First-principles data

Compound & Space group & System & Theory & Remark & Result \\
\hline
(010)-oriented CuTiGe surface & Pnma & t_film = 7.6 Å & DFT-LDA & - & density of states within about 0.2 eV of the Fermi level 0.802 states/eV per atom \\
Mg2La3Ag & P4/mmm & - & GGA-PBEsol & - & formation energy -0.1 eV/atom \\
Ta2Mo13 & P-1 & - & HSE & - & density of states within about 0.4 eV of the Fermi level 0.409 states/eV per atom \\
Ti2TaSn & P4/mmm & neutral Ta-on-Ti antisite defect (Ta_Ti), simulation box of 32 atoms & GGA-PBEsol & - & density of states within about 0.4 eV of the Fermi level 0.793 states/eV per atom \\
ScPd2Cu & P4/mmm & Zn substituting for Pd, 1 in 16 & SevenNet-l3i5 (machine-learned potential) & - & substitution energy 1.1 eV \\
(110)-oriented KSrRhH6 surface & F-43m & t_film = 8.1 Å & GGA-PBEsol & - & surface energy 0.4 J/m2 \\
La4Ir3Ga & Pmm2 & Pt-on-Ir substitution (Pt_Ir) (site 2 of 3), substitution level 1/12 & r²SCAN & - & density of states within about 0.4 eV of the Fermi level 0.614 states/eV per atom \\
CaV2O4 & Cmcm & Ti-on-vanadium substitution (Ti_V), substitution level 1/12 & HSE & - & density of states within about 0.4 eV of the Fermi level 0.048 states/eV per atom; spin polarisation near the Fermi level 88.07 %; net spin moment of the cell 23 μB; largest spin moment on one atom 1.717 μB \\
Ti6Co5Cu & Immm & Zn-on-Co substitution (Zn_Co) (site 2 of 3), substitution level 1/10 & r²SCAN & - & substitution energy 0.6 eV \\
3R β-CuCNS & - & Ru-on-Cu substitution (Ru_Cu), substitution level 1/8 & r²SCAN & doubtful & largest spin moment on one atom 1.681 μB \\
(110)-oriented IrGaGe2 surface & Cmcm & t_film = 10.7 Å & HSEsol & - & theoretical band gap 0.0 eV \\
calcium hexafluorotitanate & Fm-3m & - & HISS & - & theoretical smallest direct gap 8.177 eV \\
TaPt2SSe5 & P3m1 & neutral interstitial Ta (Ta_i), simulation box of 36 atoms & r2SCAN+SOC & - & density of states within about 0.4 eV of the Fermi level 0.357 states/eV per atom \\
(101)-oriented RuRh2Ga3 surface & P4/mmm & t_film = 8.5 Å & MS1 & - & density of states within about 0.2 eV of the Fermi level 0.463 states/eV per atom \\
Mg3CdS4 & P-43m & - & PBEsol0 & - & theoretical band gap 4.4 eV \\
Hf2TiN3 & P2_1/m & - & HSEsol & - & density of states within about 0.4 eV of the Fermi level 0.296 states/eV per atom \\